Computed values

[r2SCAN+rVV10] glassy HfSiO₄, reaction Hf-O + HBr → Hf-Br + H-O of one molecule with one Hf-O bond, at one 1.99 Å bond picked for a low transition state, with the attacked Hf bonded to 5 O, and the leaving O to 1 Si and 1 Hf at an angle of 109° to the bond, with the molecule beside it, before it reacts (remark: a learned potential made the glass): interatomic distance from the attacked Hf center to the leaving-group O = 1.99 Å, internuclear distance r between the attacked hafnium and the bromine of the attacking molecule = 3.65 Å, separation between the incoming molecule's Br and the transferred H = 1.45 Å, separation between the departing oxygen and the hydrogen being transferred = 3.91 Å